DFT results

Calculations on gasparite-(La) (lanthanum arsenate) with DD-PBE0 yield a theoretical maximum bandgap in the neighbourhood of the Fermi energy of 7.490 eV and a theoretical electronic gap between occupied and empty levels of 7.490 eV.

Calculations on Ba2SrIn2AsP3 (Cm) with HSE06 yield an avg. NN distance (As) of 2.586 Å and an avg. NN distance (P) of 2.592 Å.

Calculations on a neutral missing Y atom (site 2 of 4) in BiC4Y8 (C2/m, monoclinic) (26-atom cell, from the pure elements) with LDA (remark: doubtful: it includes the strain energy of another functional's geometry) yield a formation energy of 3.30 eV.

Calculations on the (110) surface of Al2Fe3Ga (P4/mmm, tetragonal) (8.1 Å film) with HISS yield a DOS near E_F (about ±0.2 eV) of 0.182 states/eV per atom, a near-E_F spin polarization of 8.05 % and a maximum local spin moment of 2.957 μ_B.

Calculations on Nb5Ni (Cmmm, orthorhombic) with PET-OMat-S (machine-learned potential) yield a ΔH_f of -0.02 eV/atom.

With SevenNet-0 (machine-learned potential), we obtain for Al4Mn3O12Y (Im-3, cubic) (remark: not the ground state) a polycrystalline P-wave velocity of 8.250 km s⁻¹, a v_t (polycrystal) of 4.777 km s⁻¹ and a θ_D from the mean sound velocity of 744.8 K.

With HSE06, we obtain for W substituting for V in Y2VIr3 (R-3m) (1 in 4) an energy of substitution of 0.78 eV.

With HSE03, we obtain for the (001) surface of inverse trirutile Cr2O6Te (18.3 Å film) a conduction band minimum below the vacuum level of 5.77 eV.

With HSE06, we obtain for RuNi (P3m1) a DOS near E_F (about ±0.2 eV) of 0.664 states/eV per atom.

Calculations on a neutral missing Br atom in iron oxybromide (P2/c, monoclinic) (24-atom cell, from the pure elements) with SOGGA (remark: doubtful: it includes the strain energy of another functional's geometry) yield a formation energy of 1.25 eV.

Calculations on MnPt4Fe5 (P4/m) with PBEsol yield a net magnetic moment μ of 1.90 μB per atom.

With vdW-DF3-opt2, we obtain for the (11-20) surface of aluminum diboride (P6/mmm, hexagonal) (9.0 Å film) a DOS near E_F (about ±0.2 eV) of 0.206 states/eV per atom.

Calculations on the (10-10) surface of Ni2W (P6/mmm, hexagonal) (3.5 Å film) with HISS yield a theoretical bandgap of 0.00 eV.

Calculations on the (100) surface of D022 Pd3V (I4/mmm, tetragonal) (3.8 Å film) with BLYP (remark: not the ground state) yield a net magnetic moment μ of 0.54 μB per atom.

Calculations on a neutral Cu interstitial in RuCu3Al6 (P3m1) (40-atom cell, from the pure elements) with r²SCAN yield a formation energy of -0.40 eV.

With LDA, we obtain for the (101) surface of CoPRh (P4/nmm, tetragonal) (9.0 Å film) (remark: doubtful: it includes the strain energy of another functional's geometry) an E_surf of 2.74 J m⁻².

With MS1, we obtain for Br replacing Se (site 1 of 4) in S2Se2TaW (Pm, monoclinic) (1 in 8) a DOS near E_F (about ±0.4 eV) of 0.338 states/eV per atom.

Calculations on the (110) surface of CuIrPdTi (F-43m, cubic) (8.5 Å film) with r²SCAN yield an average distance from each atom to its closest neighbor of 2.557 Å, a film thickness t from the outermost nuclear positions of 6.825 Å and a shortest interatomic distance of 2.517 Å.

Calculations on the (100) surface of FeSc5 (C2/m, monoclinic) (15.3 Å film) with r²SCAN yield an average distance from each atom to its closest neighbor of 2.751 Å, a film thickness t from the outermost nuclear positions of 13.45 Å and a shortest interatomic distance of 2.607 Å.

With vdW-DF3-opt1, we obtain for Sr replacing Ba in BaGa3In4 (P4/mmm, tetragonal) (1 in 4) (remark: doubtful: it includes the strain energy of another functional's geometry) an energy of substitution of 0.49 eV.

With PBEsol, we obtain for a neutral missing Ir atom (site 1 of 3) in ordered YIr2Ge0.5Si1.5 (P-4m2, tetragonal) (30-atom cell, from the pure elements) a formation energy of 2.50 eV.

Calculations on the (110) surface of NbV5W4 (P4/mmm, tetragonal) (8.6 Å film) with MACE-MPA-0 (machine-learned potential) yield an E_surf of 2.74 J m⁻².

With PBEsol, we obtain for a (010) film of TiNb3Ga2 (about 13 Å thick (on the ordered crystal's own axes), with Zn for the outermost Ga) a theoretical bandgap of 0.00 eV.

With LDA, we obtain for the (110) surface of As2K (C2/m, monoclinic) (13.7 Å film) an E_vac − E_VBM of 4.01 eV.

With HSE06, we obtain for the (110) surface of MgTiZr2 (P4/mmm, tetragonal) (8.5 Å film) a theoretical bandgap of 0.00 eV.

Calculations on neutral Pt on the Rh site in BPt2Rh4Sc2 (I4/mmm, tetragonal) (36-atom cell, from the pure elements) with PBEsol yield a formation energy of -0.42 eV.

With r²SCAN, we obtain for the (100) surface of SSbSc2 (Pnma, orthorhombic) (9.9 Å film) a DOS near E_F (about ±0.2 eV) of 0.487 states/eV per atom.

Calculations on an ultrathin sheet of AlClS (P3m1, trigonal) (3 layers) with HSE06+D3 yield a cleaving energy of 0.30 J m⁻².

With LDA, we obtain for a neutral missing Br atom (2-fold site) in potassium tribromide (R-3m, rhombohedral) (32-atom cell, Br-rich) (remark: doubtful: it includes the strain energy of another functional's geometry) a formation energy of 1.88 eV.

Calculations on V substituting for Nb (site 2 of 3) in Nb3WS8 (Cm) (1 in 9) with rVV10 yield a DOS near E_F (about ±0.4 eV) of 0.480 states/eV per atom, a near-E_F spin polarization of -9.58 % and a maximum local spin moment of 1.130 μ_B.

With rVV10, we obtain for an ultrathin sheet of CaCl6Mn (C2, monoclinic) (2 layers) a conduction band minimum below the vacuum level of 6.37 eV.

With MACE-MPA-0 (machine-learned potential), we obtain for neutral Y on the Cu site in CuOY3 (Cmcm, orthorhombic) (30-atom cell, from the pure elements) a formation energy of 2.32 eV.